1. entrance complex for the YCl₂ + SiH₃Cl abstraction channel of the gas-phase YCl₃ + SiH₃ reaction, doublet: ωB97X-D3(BJ) Y-Cl distance (bond that the reaction breaks) 2.47 Å, Y-Cl Mayer bond order (bond that the reaction breaks) 0.90, Si-Cl distance (bond that the reaction forms) 3.12 Å, Si-Cl Mayer bond order (bond that the reaction forms) 0.13